DFT results

We ran PBEsol (partly with r2SCAN force constants) + T-matrix on a substitutional Ba impurity at the Al site in w-AlN (in the q = -1 charge state) (remark: not checked against measurements; the defect's scattering is probably a little low; a charged defect's resonance can depend on the cell's size; from a small supercell, whose images affect the defect strongly) and found that its f_res,min from the phonon scattering phase shifts, sharp or broad resonance is 2.4 THz.

When wurtzite CdSe (P6₃mc) with an Cl-for-Se substitution of 6.25%, 1.1×10²¹ per cm³ (periodic impurity array (q = 0), undoped r2SCAN+rVV10 latt. params., w/o SOC) is calculated with LAK on r2SCAN geometries (remark: not checked against measurements), the free-electron count per dopant is 1.

When Pt on Si's site in 4H-SiC (P63mc) (4H polytype, charge +1, spin 1/2, on the hexagonal site of Si, about Cs symmetry, nucleus: Si with 4 C at 1.87 to 1.90 Å, 3.14 Å from the atom with the most spin) is calculated with hybrid DFT (HSE06) (remark: the isotropic part lacks core polarization), the ²⁹Si isotropic hyperfine coupling constant is -20.6 MHz and the b(²⁹Si) (A∥ = a + 2b) is -1.53 MHz.

When a Ga atom (bonded to 4 O; 2.93 Å from the defect) at an O vacancy holding two H (charge 0; as two H on metals; the missing O was bonded to 4 In; nearest metals In at 2.2 Å, In at 2.2 Å, In at 2.3 Å, In at 2.4 Å and Ga at 3.7 Å) in a-In-Ga-O (cation ratio In:Ga = 2:1) is calculated with HSE06 on r2SCAN geometries (remark: such values missed their lab check; a learned potential made the glass), the ⁷¹Ga QCC (C_Q) is 21.8 MHz.

When layered hexagonal (held flat) GaN with Ca on 16.7% of the cation sites and Zr on 16.7% of the cation sites (clamped to the wurtzite phase's (0001) plane at -2% biaxial strain, one quasi-random Ga32Ca8Zr8N48 cell) is calculated with DFT-LDA (remark: not checked against measurements), the a-axis lattice constant is 3.259 Å and the unit-cell edge c is 5.324 Å.

We ran DFT (r2SCAN) on an O atom (bonded to 4 In; 2.44 Å from the defect) at an O vacancy holding two H (charge 0; as two H on metals; the missing O was bonded to 3 In; nearest metals In at 2.0 Å, In at 2.3 Å, In at 2.5 Å, Zn at 2.9 Å and In at 3.4 Å) in a-In-Zn-O (cation ratio In:Zn = 5:1) (remark: such values missed their lab check; a learned potential made the glass) and found that its ¹⁷O quadrupole coupling C_Q (eQV_zz/h) is -1.88 MHz and its asymmetry ηQ of the quadrupole coupling tensor is 0.64.

We ran HSE06 ΔSCF on r2SCAN+rVV10 geometries on a C atom (bonded to 3 H and Si; one of 2 alike) of intact adsorbed SiMe2(NMe2)2 on bare monoclinic HfO2(001) (coverage 0.95 per nm²) (remark: not checked against measurements; the surface is metastable, as it has a lower form; a bond of the surface opens) and found that its ΔEb(C 1s) vs. C bound to 3 H and one Si in gaseous (CH3)2Si[N(CH3)2]2 is 0.42 eV.

When In-site-doped InP (F-43m) with 6.1×10²⁰ Mn atoms per cm³ (3.12% of that sublattice) (periodic neutral doping, host r2SCAN-rVV10 lattice, site symmetry -43m, without spin-orbit coupling) is calculated with LAK on r2SCAN geometries (remark: the same calculation in HSE06 missed its lab check), the upward shift of the absorption onset energy is 0.126 eV.

We ran r2SCAN on HSE06 geometries on a substitutional Y impurity at the Hf site next to a substitutional Y impurity at the Hf site in zircon-type HfSiO4 (charge 0, spin 1, about C2h symmetry, nucleus: Hf with 8 O at 2.10 to 2.30 Å, 4.14 Å from the atom with the most spin, mean of 2 alike) and found that its Voronoi spin population of the atom is -0.001 electrons.

When an O atom (bonded to 1 In, 1 Ga and 1 Zn; 2.79 Å from the defect) at an O vacancy with one H 2.1 Å away (charge -1; as H on metal; the missing O was bonded to 2 In and 1 Ga; the metals nearest to the vacant site are Ga at 1.5 Å, In at 1.7 Å, In at 2.3 Å, Ga at 3.8 Å and In at 3.9 Å) in amorphous In-Ga-Zn oxide (In:Ga:Zn = 2:1:1) is calculated with HSE06 on r2SCAN geometries (remark: such values missed their lab check; a learned potential made the glass; metals trap two of the electrons, and in HSE06 such forms are almost never as stable as charge +1), the ¹⁷O quadrupole coupling C_Q (eQV_zz/h) is 5.08 MHz.

When Br at the Σ3 (112)[1-10] symmetric tilt grain boundary in bcc Mo (one solute atom per 0.73 nm²) is calculated with DFT (r2SCAN) (remark: only its sign was checked against measurements), the Rice-Wang change in work of separation per solute atom, solute at its most stable site on either fracture surface (negative if embrittling) is -6.13 eV and the solute-induced change in work of separation, with the solute at its most stable site on either fracture surface is -1.35 J/m².

When the ligand transfer F* + AlH(CH3)2 → H* + AlF(CH3)2, which hands H to a top Zr atom (originally bonded to 5 F and 3 O) on fluorinated monoclinic ZrO2(-111) surface at a F coverage of 18.0 nm⁻² (surface unit cell of 1.33 nm²) is calculated with r2SCAN+rVV10 (remark: the saddle may be that of another motion; the starting site has a lower form; the surface is metastable, as it has a lower form), the hydrogen-zirconium distance in the transition-state geometry, for the bond that forms is 2.07 Å, the aluminum-fluorine distance in the transition-state geometry, for the bond that forms is 1.78 Å, the r(Al-H) at the TS, bond broken is 2.73 Å and the minimum possible magnitude of the TS imaginary frequency is 49 1/cm.